DD-PBE0 on HSE06 geometries predicts that a C substitutional on O next to a Ge substitutional on Zr (C_O–Ge_Zr) in monoclinic ZrO2 [P21/c, monoclinic] (charge +1, spin 1/2, on the O site with 4 Zr at a mean 2.21 Å, about C1 symmetry, nucleus: O with 3 Zr at 2.09 to 2.22 Å, 2.83 Å from the atom with the most spin) (remark: this charge is never the stable one) has a ¹⁷O isotropic hyperfine coupling constant of -5.19 MHz, an axial component of the ¹⁷O hyperfine tensor, (A∥ − A_iso)/2 of -1.39 MHz, a ¹⁷O NQCC of 0.86 MHz and a Voronoi spin population of the atom of 0.009 electrons.

PBEsol on HSE06 geometries predicts that a Pd substitutional on Hf (Pd_Hf) in baddeleyite-type HfO2 (charge -3, spin 1/2, about C1 symmetry, nucleus: O with 2 Hf at 1.95 to 2.02 Å and 1 Pd at 2.15 Å, 2.15 Å from the atom with the most spin) has a ¹⁷O isotropic hyperfine coupling constant of -53.2 MHz, an axial component of the ¹⁷O hyperfine tensor, (A∥ − A_iso)/2 of -9.46 MHz, a ¹⁷O NQCC of -1.51 MHz and a Voronoi spin population of the atom of 0.066 electrons.

r2SCAN on HSE06 geometries predicts that a Mn substitutional on Al (Mn_Al) in α-Al2O3 [R-3c, rhombohedral] (charge +1, spin 3/2, about C3 symmetry, nucleus: O with 1 Mn at 1.87 Å and 3 Al at 1.88 to 2.02 Å, 1.87 Å from the atom with the most spin, mean of 3 alike) (remark: in a test radical the isotropic part was over 25% off the all-electron value) has a ¹⁷O isotropic hyperfine coupling constant of -2.20 MHz and an axial component of the ¹⁷O hyperfine tensor, (A∥ − A_iso)/2 of 3.25 MHz.

DD-PBE0 on HSE06 geometries gives Sc on Hf's site next to Sr on Hf's site in HfZrO4 [Pc] (polar orthorhombic phase, Hf and Zr in alternate (001) planes, charge 0, spin 1/2, about C1 symmetry, nucleus: O with 1 O at 2.08 Å, 1 Hf at 2.10 Å, 1 Zr at 2.12 Å and 1 Sr at 2.32 Å, with the most spin) (remark: a lower, rearranged state exists) a ¹⁷O isotropic hyperfine coupling constant of -52.8 MHz, an axial component of the ¹⁷O hyperfine tensor, (A∥ − A_iso)/2 of -96.0 MHz, a ¹⁷O NQCC of -9.80 MHz and a Voronoi spin population of the atom of 0.595 electrons.